Calculated properties

ZrTa2 (space group I4/mmm), (100) surface, 5.0 Å film by PBEsol => mean distance to the nearest neighbour 2.756 Å, distance between the film's outermost nuclei 3.353 Å, shortest distance between two atoms 2.687 Å
WMoS2Te2 (space group Cm), two-dimensional (2D) nanosheet, 2 layers by r²SCAN+D3(BJ) => mean distance to the nearest neighbour 2.513 Å, height between the outermost atoms 10.06 Å, mean spacing of the layers 6.699 Å
hcp Ni, (10-10)-oriented surface, 16.9 Å film by PBEsol => mean distance to the nearest neighbour 2.421 Å, distance between the film's outermost nuclei 15.31 Å, shortest distance between two atoms 2.373 Å
vanadium silicide (VSi2), slab cut parallel to the (0001) plane, about 8 Å thick, with Ta for the outermost V by PBEsol => mean distance to the nearest neighbour 2.499 Å, height between the outermost atoms 6.492 Å, distance from a replaced site to the nearest atom of the rest of the film 2.528 Å
half-Heusler NiMnSb (space group F-43m), (110)-oriented surface, 8.3 Å film by PBE => mean distance to the nearest neighbour 2.492 Å, distance between the film's outermost nuclei 6.487 Å, shortest distance between two atoms 2.397 Å
WSTe (space group R3m), sheet, 2 layers by r²SCAN+D3(BJ) => mean distance to the nearest neighbour 2.523 Å, height between the outermost atoms 10.08 Å, mean spacing of the layers 6.713 Å
cobalt nickel boride (CoNiB2) (space group Pmc2_1), (010)-oriented surface, 7.8 Å film by PBE => mean distance to the nearest neighbour 1.905 Å, distance between the film's outermost nuclei 6.574 Å, shortest distance between two atoms 1.665 Å
anti-NiAs-type NbN, (11-20)-oriented surface, 5.9 Å film by PBEsol => mean distance to the nearest neighbour 2.065 Å, distance between the film's outermost nuclei 4.346 Å, shortest distance between two atoms 2.006 Å